Fe2PdNi [I4/mmm], substitutional aluminum on the iron site, 1 out of 16 by DFT-PBEsol => unit-cell parameter a 3.625 Å, unit-cell parameter c 7.337 Å, ⟨d_NN⟩ (dopant site, 12-fold coordination) 2.598 Å, lattice volume change on a per-atom basis 0.351 %
CePdSb [P63/mmc] by PET-OMat-S (machine-learned potential) => E_form -0.99 eV/atom